DFT results

At the r2SCAN level, ordered LiCl0.5I0.5 (I-42d) shows a relative permittivity ε_r (electronic contribution, averaged over directions) of 2.809, an orientationally averaged refractive index in the long-wavelength limit of 1.676 and a refractive index difference n_e − n_o of 0.007.